Computed values

TiSi [P4/mmm]
functional: GAM
mean Fermi speed: 5.167 10⁵ m/s

Zr3Mg [Pmmm]
functional: r²SCAN-L
remark: doubtful
mean Fermi speed: 2.198 10⁵ m/s

ZrZnSb2 [Amm2]
functional: LDA
remark: doubtful
mean Fermi speed: 5.146 10⁵ m/s

SrSbAs [P3m1]
functional: HSEsol
remark: doubtful
mean Fermi speed: 5.674 10⁵ m/s

TiGe [P4/mmm]
functional: MS2
remark: doubtful
mean Fermi speed: 4.081 10⁵ m/s

AgIn2Sn [Cm]
functional: BEEF-vdW
mean Fermi speed: 9.280 10⁵ m/s

FeSi [Pm-3m], (110) biaxial strain, ε = -2%
functional: TM
mean Fermi speed: 1.580 10⁵ m/s
strain energy: 13.04 meV atom⁻¹
mean in-plane stress (negative in compression): -10.77 GPa

IrCu3 [Pmm2]
functional: PBEsol
remark: doubtful
mean Fermi speed: 3.677 10⁵ m/s

ZrAuGe2 [P4/mmm]
functional: LAK
remark: doubtful
mean Fermi speed: 6.442 10⁵ m/s

LaHf2Ni [P4/mmm]
functional: optB86b-vdW
remark: doubtful
mean Fermi speed: 2.642 10⁵ m/s

PdAg3 [Pm-3m]
functional: WC
mean Fermi speed: 9.270 10⁵ m/s

Au2AgZn [P4/mmm]
functional: r²SCAN
remark: doubtful
mean Fermi speed: 11.21 10⁵ m/s

La2AgMg [Amm2]
functional: r²SCAN
mean Fermi speed: 3.249 10⁵ m/s
modulus of rigidity (Hill average): 13.57 GPa
Hill Young's modulus E_H: 35.96 GPa
isotropic Poisson ratio (VRH): 0.325
longitudinal wave velocity of the polycrystalline aggregate: 3.001 km/s
polycrystalline transverse sound velocity: 1.527 km/s

MoPt [P21/m]
functional: HSE06
remark: doubtful
mean Fermi speed: 5.282 10⁵ m/s

Sr2Ir [Fm-3m]
functional: TM
mean Fermi speed: 3.447 10⁵ m/s

Mg3Ca [Pm-3m], at the lattice parameters of Mg3Y
functional: PBEsol
remark: doubtful
mean Fermi speed: 7.032 10⁵ m/s